crystal & system & method & remark & C_Q(¹¹⁵In) [MHz] & quadrupolar asymmetry \\
\hline
underdense amorphous InGaZnO$_4$ of density 4.75 g/cm³ & In atom (bonded to 4 O at 1.98 to 2.12 Å), defect-free, melt-quenched sample 4 & DFT-r2SCAN & such values missed their lab check, which had only other elements; a learned potential made the glass & -326 & 0.67 \\